r2SCAN+rVV10 gives NbTe2 [#194] an optical reflectivity R at 450 nm of 37 %, an optical reflectivity R at 550 nm of 38 %, an optical reflectivity R at 633 nm of 37 % and an optical reflectivity R at 650 nm of 37 %.
r²SCAN predicts that TaFeNiIr [#47] has a volume scaling exponent of the magnetic moment of 1.62 and a bulk modulus of 245 GPa.
r2SCAN+U predicts that CrVO4 [#74] has an electron effective mass along [010] of 1.2 m_e, a conduction-band effective mass along c of 1.3 m_e and a conduction-band effective mass along a of 25 m_e.
r²SCAN gives Sc3CuGa5 [#189] a 11 component of the elastic stiffness tensor in Voigt notation of 144 GPa, a 12 component of the elastic stiffness tensor in Voigt notation of 73.6 GPa, a 13 component of the elastic stiffness tensor in Voigt notation of 65.3 GPa, a 33 component of the elastic stiffness tensor in Voigt notation of 168 GPa and a 44 component of the elastic stiffness tensor in Voigt notation of 86.9 GPa.
r2SCAN+rVV10 predicts that Cs4Au2BiP [#38] has a shortest Au–P bond length of 2.38 Å, a shortest Au–Bi bond length of 2.76 Å, a shortest Cs–Au bond length of 3.57 Å and a shortest Cs–P bond length of 3.69 Å.
r2SCAN+U predicts that Li4CrNbW2O12 [#1] has an effective mass of electrons of 1.80 m_e.
r2SCAN+rVV10 gives Tl4ScPu3S8 [#166] a ΔE_hull of 7 meV atom⁻¹, a crystal binding energy relative to isolated atoms of 4.62 eV/atom, a theoretical density of 7.43 g/cc and a spin-orbit-corrected formation energy per atom of -1.483 eV/atom.
r2SCAN shifted to the HSE06 gap gives K2Mo2O7 [#12] an index of refraction at 17° to the a-axis for a wavelength of 589 nm of 1.70, a RI at 589 nm (along b) of 1.81 and a 589 nm refractive index for polarization 28° off the c-axis of 1.82.
r²SCAN predicts that Mn2Fe [I4/mmm] has a L* of 81, an a* of 1, a colour coordinate b* of 3 and a chroma (C*ab) of 3.
r²SCAN gives Sc4AgS2 [#63] a 11 component of the elastic stiffness tensor in Voigt notation of 148 GPa, a 12 component of the elastic stiffness tensor in Voigt notation of 77.5 GPa, a 13 component of the elastic stiffness tensor in Voigt notation of 46.1 GPa, a 22 component of the elastic stiffness tensor in Voigt notation of 134 GPa, a 23 component of the elastic stiffness tensor in Voigt notation of 59.6 GPa and a 33 component of the elastic stiffness tensor in Voigt notation of 163 GPa.
r2SCAN+SOC gives C12H10I3N2Sb [#2] an electronic band gap at the r2SCAN+SOC level of 1.59 eV.
r²SCAN gives HfTiSbAs [#187] a volume-normalised absorption cross-section of a small spherical particle in water over 400–700 nm of 12 μm²/μm³ and a volume-normalised absorption cross-section of a small spherical particle in water over 700–1350 nm of 6.0 μm²/μm³.
r2SCAN+rVV10 predicts that C14H14Cu2I2N4 [#15] has a conduction-band effective mass at 16° from the c axis of 3.3 m_e, an effective mass of electrons at an angle of 16° to the normal of the (100) plane of 12 m_e and an electron effective mass along [010] of 14 m_e.
r²SCAN gives Mn2Ni9Ge [P4/mmm] an optical reflectivity R at 450 nm of 58 %, an optical reflectivity R at 550 nm of 63 %, an optical reflectivity R at 633 nm of 62 % and an optical reflectivity R at 650 nm of 62 %.
r²SCAN gives Sc2Al [#194] a Sc 3d projected DOS at the Fermi level (states/eV per Sc atom) of 1.16 and an Al 3p projected DOS at the Fermi level (states/eV per Al atom) of 0.19.
r2SCAN+rVV10 predicts that C16H12N2O6Zn [#2] has an electric field gradient Vzz at Zn of 4.88 ×10²¹ V/m², an EFG asymmetry parameter η at the Zn site of 0.50, a magnitude of e²qQ/h at the Zn site of 14.4 MHz and a highest ν_NQR(Zn) of 4.13 MHz.